DFT results

r2SCAN+rVV10 shifted to the HSE06 gap run on C₃H₇N₃O₄S in P2₁/c finished: E_onset (direct absorption, α = 1/μm) = 6.42 eV, calculated energy difference ΔE (absorption onset minus band gap) = 0.11 eV, E_onset (direct absorption, α = 10/μm) = 6.50 eV, α_dir(589 nm) = 0.00 per μm, η_max of an ideal 0.5 μm thick solar cell (direct transitions only) = 0.0 %
r2SCAN+rVV10 shifted to the HSE06 gap run on Cl₅NaRbSc in C2/c finished: E_onset (direct absorption, α = 1/μm) = 5.36 eV, calculated energy difference ΔE (absorption onset minus band gap) = 0.15 eV, E_onset (direct absorption, α = 10/μm) = 5.59 eV, α_dir(589 nm) = 0.00 per μm, η_max of an ideal 0.5 μm thick solar cell (direct transitions only) = 0.0 %
r2SCAN+rVV10 shifted to the HSE06 gap run on ordered BaI₀.₅Cl₁.₅ in P4̄m2 finished: E_onset (direct absorption, α = 1/μm) = 5.72 eV, calculated energy difference ΔE (absorption onset minus band gap) = 0.23 eV, E_onset (direct absorption, α = 10/μm) = 6.15 eV, α_dir(589 nm) = 0.00 per μm, η_max of an ideal 0.5 μm thick solar cell (direct transitions only) = 0.0 %
r2SCAN shifted to the HSE06 gap run on KN₂Np in C2/m finished: E_onset (direct absorption, α = 1/μm) = 2.95 eV, calculated energy difference ΔE (absorption onset minus band gap) = 0.11 eV, E_onset (direct absorption, α = 10/μm) = 2.97 eV, α_dir(589 nm) = 0.00 per μm, η_max of an ideal 0.5 μm thick solar cell (direct transitions only) = 5.0 %
r2SCAN+rVV10 shifted to the HSE06 gap run on C₁₂H₁₀Cl₂N₂O₆ in P1̄ finished: E_onset (direct absorption, α = 1/μm) = 3.91 eV, calculated energy difference ΔE (absorption onset minus band gap) = 0.01 eV, E_onset (direct absorption, α = 10/μm) = 4.03 eV, α_dir(589 nm) = 0.00 per μm, η_max of an ideal 0.5 μm thick solar cell (direct transitions only) = 0.1 %
r2SCAN+rVV10 shifted to the HSE06 gap run on Br₆GeLi₂Pb in R3 finished: E_onset (direct absorption, α = 1/μm) = 3.79 eV, calculated energy difference ΔE (absorption onset minus band gap) = 0.12 eV, E_onset (direct absorption, α = 10/μm) = 3.92 eV, α_dir(589 nm) = 0.00 per μm, η_max of an ideal 0.5 μm thick solar cell (direct transitions only) = 0.3 %
r2SCAN shifted to the HSE06 gap run on AgInF6 in R-3 finished: E_onset (direct absorption, α = 1/μm) = 2.88 eV, calculated energy difference ΔE (absorption onset minus band gap) = 0.03 eV, E_onset (direct absorption, α = 10/μm) = 2.99 eV, α_dir(589 nm) = 0.00 per μm, η_max of an ideal 0.5 μm thick solar cell (direct transitions only) = 4.1 %
r2SCAN+U shifted to the HSE06 gap run on Cr₂MnNa₃O₆ in C2/m finished: E_onset (direct absorption, α = 1/μm) = 3.43 eV, calculated energy difference ΔE (absorption onset minus band gap) = 0.49 eV, E_onset (direct absorption, α = 10/μm) = 3.63 eV, α_dir(589 nm) = 0.00 per μm, η_max of an ideal 0.5 μm thick solar cell (direct transitions only) = 1.8 %